Computed values

formula  system  theory  remark  result
Zn_5 cluster on the clean RuO$_2$(110) surface  most stable three-dimensional or standing geometry  PBEsol  the slab's magnetism may be an artefact  d$_{min}$(Zn-Zn) in the cluster 2.40 Å; d$_{min}$ to surface O 1.88 Å; cluster charge by Bader (QTAIM) partitioning 2.10 e; net Hirshfeld spin moment of the cluster 0.0 μB; E$_{adh}$ (vs. isolated cluster at its as-adsorbed geometry, positive if bound) 7.03 eV
6-atom zinc cluster supported on bare β-Si$_3$N$_4$(0001)  most stable three-dimensional or standing geometry  r2SCAN+rVV10  the surface is metastable, as it has a lower form  d$_{min}$(Zn-Zn) in the cluster 2.39 Å; d$_{min}$ to surface N 1.90 Å; cluster charge by Bader (QTAIM) partitioning 2.14 e; net Hirshfeld spin moment of the cluster 0.0 μB; E$_{adh}$ (vs. isolated cluster at its as-adsorbed geometry, positive if bound) 10.09 eV
adsorbed Zn4 cluster on the basal plane of monolayer 1T-HfS$_2$  most stable three-dimensional or standing geometry  r2SCAN+rVV10  -  d$_{min}$(Zn-Zn) in the cluster 2.37 Å; d$_{min}$ to surface S 2.40 Å; cluster charge by Bader (QTAIM) partitioning 1.25 e; net Hirshfeld spin moment of the cluster 0.0 μB; E$_{adh}$ (vs. isolated cluster at its as-adsorbed geometry, positive if bound) 2.40 eV
Zn_3/NH-TiN(111) (full NH layer on the next N sites)  lowest-energy 2D structure, lying flat  r2SCAN+rVV10  an idealized termination  d$_{min}$(Zn-Zn) in the cluster 2.68 Å; d$_{min}$ to surface H 2.57 Å; cluster charge by Bader (QTAIM) partitioning 0.05 e; net Hirshfeld spin moment of the cluster 0.0 μB; E$_{adh}$ (vs. isolated cluster at its as-adsorbed geometry, positive if bound) 0.74 eV